DFT results

According to r2SCAN with half a core hole, an O atom (neighbours In at 2.03 Å (which has 6 O), In at 2.07 Å (6 O), In at 2.13 Å (6 O)) in amorphous In-Zn oxide (In:Zn = 2:1) (defect-free, quenched sample 1, 1 eV broadening, energy scale calibrated to ZnO's measured peak) (remark: not checked against measurements; a learned potential made the glass) has an O K-edge XAS peak cross-section (1st of 4 peaks) of 1.08 Mb, a cross section at the 2nd of 4 maxima in the O K-edge NEXAFS of 0.72 Mb, an O K-edge absorption cross section at the 3rd of 4 peaks of 0.81 Mb and an oxygen K-edge X-ray absorption cross section at peak 4 of 4 of 0.68 Mb.